Calculations on tetragonal Rh₄YSi₂ in P4₂/mnm with HSE06 yield a density of states within about 0.4 eV of the Fermi level of 0.410 states/eV per atom.

Calculations on hexagonal MoTa₂N₃ in P-6m2 with PBEsol yield a density of states within about 0.2 eV of the Fermi level of 0.390 states/eV per atom, a shear modulus (Hill average) of 206.9 GPa, a Young's modulus (Hill average) of 521.7 GPa, an elastic constant C11 of 643.9 GPa, an elastic constant C12 of 183.8 GPa and an elastic constant C13 of 219.1 GPa.

Calculations on orthorhombic GaBa₂Se(001) surface in Cmcm (9.0 Å film) with vdW-DF-C09 (remark: doubtful: it includes the strain energy of another functional's geometry) yield a surface energy of 0.81 J/m2.

With r2SCAN, we obtain for trigonal MnLaSbO₆ in P312 an energy of formation of -2.43 eV/atom.

With PBEsol+DMFT, we obtain for hexagonal AlMn₄C₂As in P-6m2 a largest lasting moment of a d shell in the paramagnet of 1.305 μB and a largest instantaneous moment of a d shell of 2.264 μB.

With PBEsol, we obtain for Fe-site Br (site 1 of 2) in β-FeSi₂ (4.17% Br) a net spin moment of the cell of 0.906 μB and a largest spin moment on one atom of 0.122 μB.

With HSE06+D3(BJ), we obtain for monoclinic SnVS₄ in P2/c a largest spin moment on one atom of 1.093 μB.

With r2SCAN+rVV10, we obtain for a neutral missing Sn atom in tetragonal SnPd₂SrAs in P4/nmm (30-atom cell) a density of states within about 0.4 eV of the Fermi level of 0.417 states/eV per atom.

Calculations on tetragonal Zr₂La₂O₅Te₂(101) surface in I4/mmm (12.2 Å film) with r2SCAN yield a calculated band gap of 1.46 eV.

Calculations on monoclinic BiCuO₃(001) surface in P2₁/c (8.4 Å film) with HSE06 yield a calculated smallest direct gap of 2.144 eV.

With LC-ωPBE, we obtain for Ga2Se3S2 in Cm a calculated band gap of 7.37 eV.

Calculations on Bi3Sb3S4Te5 in P1 with PET-OMAD-S+D3(BJ) (machine-learned potential) yield a lowest optical phonon at the zone centre (negative if imaginary) of 40.59 cm⁻¹.